First-principles data

hexagonal SnAu (space group P6/mmm, hexagonal), 4:4 superlattice
functional: r²SCAN
mass per unit volume: 11.37 g cm⁻³
mean distance to the closest neighbouring atom: 2.781 Å
cell length a: 3.054 Å
cell length c: 22.83 Å
mean interatomic distance between tin and its 8 nearest neighbouring atoms: 3.039 Å
mean interatomic distance between gold and its 8 nearest neighbouring atoms: 2.969 Å
experiment: SnAu (P63/mmc): density = 11.833 g/cm³ (287.8 K, specific gravity of alloy at this composition)

trigonal V$_2$CoNiSi$_2$ (space group P$\bar{3}$m1, trigonal), 2:2 superlattice
functional: r²SCAN
mass per unit volume: 6.504 g cm⁻³
mean distance to the closest neighbouring atom: 2.375 Å
cell length a: 3.974 Å
cell length c: 10.29 Å
mean interatomic distance between nickel and its 3 nearest neighbouring atoms: 2.305 Å
mean interatomic distance between cobalt and its 3 nearest neighbouring atoms: 2.308 Å

BaSr2TeSeS (space group P1), 2 + 2 superlattice
functional: HSE
mass per unit volume: 4.503 g cm⁻³
mean distance to the closest neighbouring atom: 3.115 Å
cell length a: 7.932 Å
unit cell dimension b: 7.939 Å
cell length c: 15.14 Å
mean interatomic distance between sulfur and its 6 nearest neighbouring atoms: 3.164 Å

tetragonal Cs$_4$Cd$_4$P$_2$BiSb (space group P4mm, tetragonal), 2:2 superlattice
functional: r²SCAN
mass per unit volume: 5.610 g cm⁻³
mean distance to the closest neighbouring atom: 3.134 Å
mean interatomic distance between bismuth and its 4 nearest neighbouring atoms: 3.003 Å
mean interatomic distance between antimony and its 4 nearest neighbouring atoms: 2.946 Å

trigonal Ba$_2$PtCuBiSb (space group P3m1, trigonal), 2:2 superlattice
functional: r²SCAN
mass per unit volume: 7.836 g cm⁻³
mean distance to the closest neighbouring atom: 2.973 Å
cell length a: 4.633 Å
cell length c: 19.70 Å
mean interatomic distance between antimony and its 3 nearest neighbouring atoms: 2.675 Å
mean interatomic distance between bismuth and its 3 nearest neighbouring atoms: 2.678 Å

trigonal VSeS (space group P$\bar{3}$m1, trigonal), 4:4 superlattice
functional: rev-vdW-DF2
mass per unit volume: 4.902 g cm⁻³
mean distance to the closest neighbouring atom: 2.403 Å
cell length a: 3.254 Å
cell length c: 23.93 Å
mean interatomic distance between selenium and its 3 nearest neighbouring atoms: 2.481 Å
mean interatomic distance between sulfur and its 3 nearest neighbouring atoms: 2.351 Å

orthorhombic TaNbN$_2$ (space group Pmma, orthorhombic), 1:1 superlattice
functional: r²SCAN
mass per unit volume: 11.80 g cm⁻³
mean distance to the closest neighbouring atom: 2.206 Å
cell length a: 5.602 Å
unit cell dimension b: 2.959 Å
cell length c: 5.127 Å
mean interatomic distance between niobium and its 6 nearest neighbouring atoms: 2.209 Å

Sr2Mg4CuAu (space group Amm2), 1 + 1 superlattice
functional: r²SCAN
mass per unit volume: 4.300 g cm⁻³
mean distance to the closest neighbouring atom: 2.894 Å
cell length a: 8.295 Å
unit cell dimension b: 4.373 Å
cell length c: 11.35 Å
mean interatomic distance between gold and its 9 nearest neighbouring atoms: 2.972 Å

orthorhombic Hf$_3$Ti$_3$Al$_2$ (space group Pmm2, orthorhombic), 1:1 superlattice
functional: r²SCAN
mass per unit volume: 8.198 g cm⁻³
mean distance to the closest neighbouring atom: 2.875 Å
cell length a: 4.798 Å
unit cell dimension b: 5.823 Å
cell length c: 5.314 Å
mean interatomic distance between titanium and its 12 nearest neighbouring atoms: 2.975 Å

rhombohedral PtZnO$_2$ (space group R$\bar{3}$m, rhombohedral)
functional: r²SCAN
mass per unit volume: 10.63 g cm⁻³
mean distance to the closest neighbouring atom: 1.962 Å
cell length a: 2.935 Å
cell length c: 18.37 Å
mean interatomic distance between platinum and its 2 nearest neighbouring atoms: 1.939 Å

Ba4Sb2Sn2AsP (space group P-1), 2 + 2 superlattice
functional: r²SCAN
mass per unit volume: 4.866 g cm⁻³

tetragonal HfZrNi$_2$Si$_4$ (space group P4mm, tetragonal)
functional: r²SCAN
mass per unit volume: 6.922 g cm⁻³
mean distance to the closest neighbouring atom: 2.485 Å
cell length a: 3.676 Å
cell length c: 8.865 Å
mean interatomic distance between silicon and its 4 nearest neighbouring atoms: 2.442 Å

triclinic ScGaNb$_2$O$_8$ (space group P$\bar{1}$, triclinic), 2:2 superlattice
functional: HSE
mass per unit volume: 5.351 g cm⁻³
mean distance to the closest neighbouring atom: 1.922 Å
cell length a: 4.711 Å
unit cell dimension b: 5.633 Å
cell length c: 10.02 Å
mean interatomic distance between scandium and its 6 nearest neighbouring atoms: 2.111 Å

tetragonal Co$_2$Ir$_2$Rh (space group P4/n, tetragonal), 2:2 superlattice
functional: r²SCAN
mass per unit volume: 15.46 g cm⁻³
mean distance to the closest neighbouring atom: 2.532 Å
cell length a: 6.006 Å
cell length c: 7.208 Å
mean interatomic distance between iridium and its 12 nearest neighbouring atoms: 2.672 Å
mean interatomic distance between cobalt and its 12 nearest neighbouring atoms: 2.606 Å

Sc4AuCuAgCd (space group R-3m), 2 + 2 superlattice
functional: r²SCAN
mass per unit volume: 7.018 g cm⁻³
mean distance to the closest neighbouring atom: 2.868 Å
cell length a: 4.797 Å
cell length c: 47.06 Å
mean interatomic distance between silver and its 14 nearest neighbouring atoms: 3.152 Å
mean interatomic distance between copper and its 14 nearest neighbouring atoms: 3.126 Å

orthorhombic Hf$_2$Sc$_4$CuAu (space group Pmmm, orthorhombic), 1:1 superlattice
functional: r²SCAN
mass per unit volume: 7.973 g cm⁻³
mean distance to the closest neighbouring atom: 2.950 Å
cell length a: 3.203 Å
unit cell dimension b: 6.406 Å
cell length c: 8.092 Å
mean interatomic distance between copper and its 12 nearest neighbouring atoms: 2.975 Å

InSe (space group Pnnm)
functional: r²SCAN
mass per unit volume: 5.798 g cm⁻³
mean distance to the closest neighbouring atom: 2.648 Å
cell length a: 4.870 Å
unit cell dimension b: 11.02 Å
cell length c: 4.137 Å
mean interatomic distance between selenium and its 3 nearest neighbouring atoms: 2.676 Å
experiment: InSe (phase not stated): density = 5.56 g/cm³

Ta5VPd2 (space group P-4m2)
functional: r²SCAN
mass per unit volume: 14.44 g cm⁻³
mean distance to the closest neighbouring atom: 2.626 Å
cell length a: 5.143 Å
cell length c: 5.079 Å
mean interatomic distance between palladium and its 12 nearest neighbouring atoms: 2.863 Å

rhombohedral Sc$_4$RuAg$_2$Ga (space group R$\bar{3}$m, rhombohedral)
functional: r²SCAN
mass per unit volume: 6.279 g cm⁻³
mean distance to the closest neighbouring atom: 2.830 Å
cell length a: 4.730 Å
cell length c: 23.20 Å
mean interatomic distance between silver and its 14 nearest neighbouring atoms: 3.091 Å

rhombohedral Pt$_2$CoNi$_2$Al$_3$ (space group R3m, rhombohedral)
functional: GGA-PBEsol
mass per unit volume: 10.55 g cm⁻³
mean distance to the closest neighbouring atom: 2.512 Å
cell length a: 4.147 Å
cell length c: 20.53 Å
mean interatomic distance between platinum and its 8 nearest neighbouring atoms: 2.550 Å

AlGaTe2 (space group P4/nmm), 2 + 2 superlattice
functional: r²SCAN
mass per unit volume: 5.819 g cm⁻³
mean distance to the closest neighbouring atom: 2.882 Å
cell length a: 4.140 Å
cell length c: 11.72 Å
mean interatomic distance between gallium and its 6 nearest neighbouring atoms: 2.946 Å
mean interatomic distance between aluminum and its 6 nearest neighbouring atoms: 2.912 Å

cubic InS (space group Fm$\bar{3}$m, cubic)
functional: r²SCAN
mass per unit volume: 5.448 g cm⁻³
mean distance to the closest neighbouring atom: 2.818 Å
cell length a: 5.636 Å
mean interatomic distance between sulfur and its 6 nearest neighbouring atoms: 2.818 Å
experiment: InS (Pnnm): density = 5.18 g/cm³

orthorhombic CuAgC$_4$N$_6$ (space group Amm2, orthorhombic), 2:2 superlattice
functional: HSE06+D3
mass per unit volume: 2.793 g cm⁻³
mean distance to the closest neighbouring atom: 1.309 Å
cell length a: 31.80 Å
unit cell dimension b: 3.603 Å
cell length c: 6.300 Å
mean interatomic distance between copper and its 2 nearest neighbouring atoms: 1.810 Å

trigonal TaNbPt$_2$Se$_6$Te$_2$ (space group P3m1, trigonal), 2:2 superlattice
functional: r²SCAN+D3(BJ)
mass per unit volume: 8.263 g cm⁻³
mean distance to the closest neighbouring atom: 2.586 Å
cell length a: 3.652 Å
cell length c: 48.47 Å
mean interatomic distance between tantalum and its 6 nearest neighbouring atoms: 2.703 Å
mean interatomic distance between niobium and its 6 nearest neighbouring atoms: 2.712 Å